Computed values

1. Mo2Sn2Se7S in Pm: PET-OMAD-S (machine-learned potential) (remark: doubtful: it includes the strain energy of another functional's geometry) energy of mixing from MoSnS4 and MoSnSe4 in the Pmmn structure 1.739 meV/atom